Formula  Space group  System  Method  Vacuum work function [eV]
manganese cobalt carbide (MnCoC)  P2_1/c  (001) facet  r²SCAN  4.00
Ga2Al7  R-3m  (0001) surface  r²SCAN  4.24
A15 PtV3(210) surface  Pm-3n  -  r²SCAN  4.30
intermetallic PdPtIn2(331) surface  Fm-3m  -  r²SCAN+rVV10  4.55
Zr5CN4(01-12) surface  R-3m  -  GGA-PBEsol  3.14
cobalt silicide (Co3Si)  Fm-3m  (331) facet  r²SCAN  4.89
Heusler SnFeRu2(311) surface  -  -  r²SCAN  4.30
palladium platinum bismuth sulfide (Pd4Pt4BiS)  I4/mmm  (001) facet  r²SCAN  5.05
antiperovskite SnBa3O(110) surface  Pm-3m  -  r²SCAN+rVV10  1.70
Cu2NiSi  P21/m  (001) surface, no spin  r²SCAN  4.76
anti-CdI2-type dititanium monoxide(0001) surface  P-3m1  -  GGA-PBEsol  4.43
W2Re  C2/m  (100) surface  r²SCAN  4.97
hafnium nickel silicide (Hf2Ni3Si4)  Cmce  (021) facet, nonmagnetic calculation  r²SCAN  4.70
Sc3SeS2(103) surface  Immm  -  r²SCAN  2.87
barium bismuth oxide (Ba3Bi2O)  Cmcm  (131) facet  r²SCAN+rVV10  2.64
strontium monogermanide(102) surface  P2_12_12_1  -  r²SCAN  2.59
nickel silicide (Ni12Si)  Im-3  (310) facet  r²SCAN  4.80
hafnium titanium nitride (HfTi4N5)  I4/m  (310) facet  r²SCAN  2.57
YCuSb  P63/mmc  (10-13) surface  r²SCAN  3.33
FeGa4  P4/mmm  (110) surface  r²SCAN  4.08
LaY2S4  Cmcm  (130) surface  r²SCAN  2.52
Ti2Sn2Nb2N3  P-3m1  (0001) surface  r²SCAN  4.79
Sc7O6N2(001) surface  P-1  -  r²SCAN  2.40
Al2Fe3MnWV(11-20) surface  R3m  nonmagnetic calculation  r²SCAN  4.81